{"formula": "Si-doped AlSb (F-43m, 6.25% of Sb sites substituted, 1.1×10²¹ cm⁻³)", "case": "periodic array of neutral dopants, at the undoped r2SCAN+rVV10 lattice, no spin-orbit coupling", "xc": "r2SCAN meta-GGA", "remark": "the same calculation in HSE06 missed its lab check", "conductivity effective mass of the undoped host with the same number of holes in the rigid-band model [m₀]": 0.443, "unscreened plasmon energy of the undoped host at matched hole density in the rigid-band approximation (RBA) [eV]": 1.83}
{"formula": "Te-doped BP (F-43m, 3.12% of P sites substituted, 1.3×10²¹ cm⁻³)", "case": "periodic array of neutral dopants, at the undoped r2SCAN lattice, no spin-orbit coupling", "xc": "HSE06 on r2SCAN geometries", "remark": "this method missed its lab check", "optical effective mass of the undoped host in the rigid-band approximation at the same electron concentration [m₀]": 0.410, "rigid-band unscreened plasma energy of the pristine host at equal electron density [eV]": 2.12}
{"formula": "Mg-doped AlSb (F-43m, 6.25% of Al sites substituted, 1.1×10²¹ cm⁻³)", "case": "periodic array of neutral dopants, at the undoped r2SCAN+rVV10 lattice, no spin-orbit coupling", "xc": "r2SCAN meta-GGA", "remark": "the same calculation in HSE06 missed its lab check", "conductivity effective mass of the undoped host with the same number of holes in the rigid-band model [m₀]": 0.443, "unscreened plasmon energy of the undoped host at matched hole density in the rigid-band approximation (RBA) [eV]": 1.83}
{"formula": "BAs (F-43m) with C on 1.56% of the As sites (5.7×10²⁰ cm⁻³)", "case": "periodic array of neutral dopants, at the undoped r2SCAN lattice, no spin-orbit coupling", "xc": "LAK on r2SCAN geometries", "remark": "the same calculation in HSE06 missed its lab check", "conductivity effective mass of the undoped host with the same number of holes in the rigid-band model [m₀]": 0.338, "unscreened plasmon energy of the undoped host at matched hole density in the rigid-band approximation (RBA) [eV]": 1.53}
{"formula": "α-Ga2O3 (R-3c) doped with Zr on 6.25% of the Ga sites (2.6×10²¹ cm⁻³)", "case": "periodic array of neutral dopants, at the undoped r2SCAN lattice, no spin-orbit coupling", "xc": "LAK on r2SCAN geometries", "remark": "the same calculation in HSE06 missed its lab check; dopant states pin the Fermi level, so the carrier count is an estimate", "optical effective mass of the undoped host in the rigid-band approximation at the same electron concentration [m₀]": 0.507, "rigid-band unscreened plasma energy of the pristine host at equal electron density [eV]": 2.45}
{"formula": "Cd-doped InAlP2 (P-4m2, 6.25% of Al sites substituted, 6.8×10²⁰ cm⁻³)", "case": "ordered alloy, periodic array of neutral dopants, at the undoped r2SCAN lattice, no spin-orbit coupling", "xc": "TASK on r2SCAN geometries", "remark": "the same calculation in HSE06 missed its lab check", "conductivity effective mass of the undoped host with the same number of holes in the rigid-band model [m₀]": 0.646, "unscreened plasmon energy of the undoped host at matched hole density in the rigid-band approximation (RBA) [eV]": 1.21}
{"formula": "Zn-doped Si3Ge (P-4m2, 2.08% of Si sites substituted, 7.5×10²⁰ cm⁻³)", "case": "ordered alloy, periodic array of neutral dopants, site beside 2 Si and 2 Ge, at the undoped r2SCAN lattice, site symmetry mm2, no spin-orbit coupling", "xc": "HSE06 on r2SCAN geometries", "remark": "this method missed its lab check; another form is close in energy, and other methods may prefer it", "conductivity effective mass of the undoped host with the same number of holes in the rigid-band model [m₀]": 0.375, "unscreened plasmon energy of the undoped host at matched hole density in the rigid-band approximation (RBA) [eV]": 2.36}